First-principles data

We ran GFN1-xTB (tight binding) on AgCu2I4 (P-42m) (+2.4% biaxial strain in the (001) plane, other dimensions held) and found that its DOS near E_F (about ±0.2 eV) is 1.363 states/eV per atom, its strain energy is 5.977 meV per atom and its average in-plane stress (tensile positive) is 1.055 GPa.

We ran PBEsol+SOC on PdRuF₆ (R3̄, rhombohedral) ((0001) biaxial strain, ε = -1%) (remark: doubtful: a missing or small moment may come from starting with too little spin, or none) and found that its magnetic moment per atom is 0.2 Bohr magnetons per atom.

We ran MACE-MPA-0 (machine-learned potential) on Cd₃ZnTe₄ (I4̄2m, tetragonal) (remark: without LO-TO splitting) and found that its highest optical phonon frequency at Γ is 156 cm⁻¹.

We ran MACE-MPA-0 (machine-learned potential) on LiLu2O3H (Immm) and found that its G_H is 95.01 GPa, its Young's modulus E in the Hill approximation is 230.0 GPa, its Hill-averaged Poisson ratio is 0.210, its speed of sound (longitudinal, polycrystalline) is 5.154 km/s, its S-wave velocity of the polycrystalline material is 3.122 km/s and its Debye temperature from elastic constants is 478.8 K.